Within r2SCAN, a (11-20) slab of Ti6N5 in P63/mcm, hexagonal is found to have an E_surf of 2.0 J/m².
Within r2SCAN+rVV10, a (100) slab of LiAlTeSe in Pna21, orthorhombic is found to have an E_surf of 0.5 J/m².
The (100) surface of NiZnP in P4/nmm (no spin) was studied in r2SCAN, where its E_surf equals 1.0 J/m².
A (0001) slab of B4As3S4 in P-3, trigonal was studied in r2SCAN+rVV10, where its E_surf equals 0.1 J/m².
Within r2SCAN, a (021) slab of Ca3Au in Pnma, orthorhombic is found to have an E_surf of 0.6 J/m².
A (105) slab of Pt7Si2Bi in I4/mmm, tetragonal was studied in r2SCAN, where its E_surf equals 1.2 J/m².
A (001) slab of Cs2PdI4 in P4/mmm, tetragonal was studied in r2SCAN+rVV10, where its E_surf equals 0.2 J/m².
Within r2SCAN, a (20-21) slab of PaTc3B2 in P6/mmm, hexagonal is found to have an E_surf of 2.2 J/m².
A (0001) slab of Mg2ReB4F in R-3m, rhombohedral was studied in r2SCAN (remark: perhaps lowered by a distortion), where its E_surf equals 0.5 J/m².
Within r2SCAN, a (213) slab of TiVAl2 in I4/mmm, tetragonal is found to have an E_surf of 2.0 J/m².
A (100) slab of yttrium oxyorthogermanate (Y2GeO5) in C2/c, monoclinic was studied in r2SCAN, where its E_surf equals 1.0 J/m².
Within r2SCAN+rVV10, the (001) surface of Hf2Pd12Cu2I3 in P-4m2 is found to have an E_surf of 0.3 J/m².
Within r2SCAN, the (110) surface of Ni4Al3Ge in Im-3m (no spin) is found to have an E_surf of 1.4 J/m².
A (001) slab of Cs3Cu8Sb4 in C2/m, monoclinic was studied in r2SCAN+rVV10, where its E_surf equals 0.1 J/m².
Within r2SCAN, a (112) slab of Cs3ZnBr5 in I4/mcm, tetragonal is found to have an E_surf of 0.2 J/m².
Within r2SCAN+rVV10, the (10-12) surface of Ca3CuAsSe2 in P63/mmc is found to have an E_surf of 1.0 J/m².